Simulation summary

At the MACE-MPA-0 (machine-learned potential) level, IrPd3Cu4 (No. 123) shows a cell volume per atom of 13.7 Å³/atom.